Calculated properties

crystal; theory; remark; result
surface step CH₃CCCCH₃* + O* → CH₃CCCCH₂* + OH* on the (110) face of molybdenum; harmonic transition-state theory on r2SCAN+rVV10//rev-vdW-DF2; the same calculation in rev-vdW-DF2 missed its lab check on barriers; "log10 of the forward rate coefficient in s⁻¹ per surface site at 200 °C, for unit coverages of the reactants -2.1; log10 of the forward rate coefficient in s⁻¹ per surface site at 300 °C, for unit coverages of the reactants 0.5; log10 of the forward rate coefficient in s⁻¹ per surface site at 400 °C, for unit coverages of the reactants 2.3; lg(k_rev/s⁻¹) at 300 °C, site-normalised, unit coverages 9.2"
cyclo[C(CH₂CH₃)(O)CHCHCHCH]* → cyclo[C(CH₂CH₃)(O)CCHCHCH]* + H* on Ru(101̄5); harmonic transition-state theory on optB88-vdW//rev-vdW-DF2; the same calculation in rev-vdW-DF2 missed its lab check on barriers; "log10(k_1/s⁻¹), forward step, T = 200 °C 7.7; log10(k_1/s⁻¹), forward step, T = 300 °C 8.6; log10(k_1/s⁻¹), forward step, T = 400 °C 9.3; lg(k_rev/s⁻¹) at 300 °C, site-normalised, unit coverages 7.0"
loss of one H atom from adsorbed CH₂CHC(O)CHCC to the Rh(211) surface, leaving CHCHC(O)CHCC* and H*; harmonic transition-state theory on RPBE//rev-vdW-DF2; -; "log10(k_1/s⁻¹), forward step, T = 200 °C 8.6; log10(k_1/s⁻¹), forward step, T = 300 °C 9.4; log10(k_1/s⁻¹), forward step, T = 400 °C 10.0; lg(k_rev/s⁻¹) at 300 °C, site-normalised, unit coverages 9.4"
loss of one H atom from adsorbed CH₂CH to the Co/Si-terminated CoSi₂(110) surface, leaving CH₂C* and H*; harmonic transition-state theory on optB88-vdW//rev-vdW-DF2; the same calculation in rev-vdW-DF2 missed its lab check on barriers; "log10(k_1/s⁻¹), forward step, T = 200 °C 1.4; log10(k_1/s⁻¹), forward step, T = 300 °C 3.6; log10(k_1/s⁻¹), forward step, T = 400 °C 5.2; lg(k_rev/s⁻¹) at 300 °C, site-normalised, unit coverages 8.3"
Ir(CH₂CHCH₂)(CO)(a) → Ir(CO)(a) + CH₂CHCH₂(a) on the iridium (211) surface; harmonic transition-state theory on rev-vdW-DF2; this method missed its lab check on barriers; "log10(k_1/s⁻¹), forward step, T = 200 °C 11.3; log10(k_1/s⁻¹), forward step, T = 300 °C 11.5; log10(k_1/s⁻¹), forward step, T = 400 °C 11.7; lg(k_rev/s⁻¹) at 300 °C, site-normalised, unit coverages 8.0"
loss of one O atom from adsorbed CFO to the Co(0001) surface, leaving CF* and O*; harmonic transition-state theory on RPBE//rev-vdW-DF2; -; "log10(k_1/s⁻¹), forward step, T = 200 °C 0.4; log10(k_1/s⁻¹), forward step, T = 300 °C 2.5; log10(k_1/s⁻¹), forward step, T = 400 °C 4.0; lg(k_rev/s⁻¹) at 300 °C, site-normalised, unit coverages 0.3"